According to GGA-PBEsol, Mn2Fe3 (C2/m) has a magnetization M of 0.38 μB/atom.
At the r²SCAN level, tetragonal Mn<sub>10</sub>B<sub>4</sub>GaGe (I422, #97) shows a magnetization M of 1.31 μB/atom.
According to PBEsol+SOC, the (110) surface plane of tetragonal Mn<sub>2</sub>CoAl (P4mm, #99) (4.0 Å film) has a magnetization M of 1.97 μB/atom.
According to SCAN, Fe6NiPt (P4/mmm) has a magnetization M of 2.32 μB/atom.
According to rev-vdW-DF2, orthorhombic vanadium(III) oxychloride (Pmmn, #59) has a magnetization M of 0.67 μB/atom.
At the r²SCAN level, the (110) surface plane of tetragonal FeCo<sub>2</sub>Ni (P4mm, #99) (7.0 Å film) shows a magnetization M of 1.80 μB/atom.
At the rVV10 level, the (110) surface plane of cubic TiRhCoSn (F-43m, #216) (8.7 Å film) (remark: not the ground state) shows a magnetization M of 0.10 μB/atom.
At the HSE level, the (010) surface plane of monoclinic La<sub>3</sub>Co<sub>2</sub>Ni<sub>4</sub> (C2/m, #12) (5.9 Å film) shows a magnetization M of 0.49 μB/atom.
At the LDA+U level, cubic thulium (Fm-3m, #225) shows a magnetization M of 1.14 μB/atom. Experiment gives Tm (hcp, P63/mmc) a saturation moment per atom of 7.1 μB.
At the LDA level, the (100) surface plane of TiAl3-type VPt<sub>3</sub> (5.8 Å film) shows a magnetization M of 0.30 μB/atom.
At the HSE level, a sheet of Cr2Se2ClI (Pmm2) (2 layers) shows a magnetization M of 1.00 μB/atom.
At the LDA level, the (001) surface plane of tetragonal FePt<sub>2</sub> (I4/mmm, #139) (17.0 Å film) shows a magnetization M of 1.21 μB/atom.
According to r²SCAN, tetragonal Li<sub>2</sub>EuGeS<sub>4</sub> (I-42m, #121) has a magnetization M of 0.88 μB/atom.
At the r²SCAN level, the (101) surface plane of tetragonal LaCr<sub>2</sub>P<sub>2</sub> (I4/mmm, #139) (3.6 Å film) shows a magnetization M of 1.73 μB/atom.
According to GGA-PBEsol, tetragonal V<sub>5</sub>Te<sub>4</sub> (I4/m, #87) has a magnetization M of 0.04 μB/atom.
At the r²SCAN level, the (010) surface plane of monoclinic LiVTiSe<sub>4</sub> (Cm, #8) (6.9 Å film) shows a magnetization M of 0.29 μB/atom.
At the r²SCAN level, orthorhombic Sc<sub>2</sub>Mn<sub>2</sub>PbSi (Imma, #74) shows a magnetization M of 1.25 μB/atom.
According to r²SCAN, tetragonal Gd<sub>2</sub>CoAl<sub>4</sub>Ge<sub>2</sub> (I4/mmm, #139) has a magnetization M of 1.58 μB/atom.
At the GGA-PBEsol level, triclinic Co<sub>2</sub>Ni<sub>3</sub>Pt<sub>5</sub>Cu<sub>6</sub> (P1, #1) shows a magnetization M of 0.36 μB/atom.
According to HSE, a (010) film of Fe2Zr3Si4 (about 8 Å thick (on the ordered crystal's own axes), with Mn for the outermost Fe) has a magnetization M of 0.66 μB/atom.
At the GGA-PBEsol level, a (100) film of La3Pd (about 7 Å thick, with Sm for the outermost La) shows a magnetization M of 0.78 μB/atom.
According to GAM, a sheet of Zr2VS4Te2 (Cm) (2 layers) has a magnetization M of 0.17 μB/atom.
According to HISS, the (110) surface of Sc2IrCo (Fm-3m) (8.9 Å film) has a magnetization M of 0.30 μB/atom.
According to r²SCAN, a (110) film of Fe4PtNi (about 8 Å thick (on the ordered crystal's own axes)) has a magnetization M of 2.19 μB/atom.
At the GGA-PBEsol level, VIrCoAl (F-43m) shows a magnetization M of 0.50 μB/atom.
According to r²SCAN, orthorhombic Co<sub>6</sub>Fe<sub>3</sub>Al<sub>2</sub>In (Immm, #71) has a magnetization M of 1.29 μB/atom.
At the HSEsol level, a (0001) film of HfSi2 (about 11 Å thick, with V for the outermost Hf) shows a magnetization M of 0.25 μB/atom.
According to GGA-PBEsol, the (0001) surface plane of rhombohedral Ru<sub>2</sub>Co<sub>5</sub> (R-3m, #166) (14.2 Å film) has a magnetization M of 1.10 μB/atom.
At the r²SCAN level, the (110) surface of MnSn4Te5 (I4) (6.9 Å film) (remark: not the ground state) shows a magnetization M of 0.50 μB/atom.
According to GGA-PBEsol, Pt6IrFe(100) (I4/mmm) (film thickness 5.8 Å) has a magnetization M of 0.48 μB/atom.
According to MVS, the (001) surface plane of monoclinic TiVO<sub>4</sub> (C2/m, #12) (18.5 Å film) has a magnetization M of 0.17 μB/atom.
At the r²SCAN level, a (0001) film of Ti3Mo2 (about 9 Å thick ({111} on the underlying cubic axes), with V for the outermost Ti) (remark: doubtful) shows a magnetization M of 0.36 μB/atom.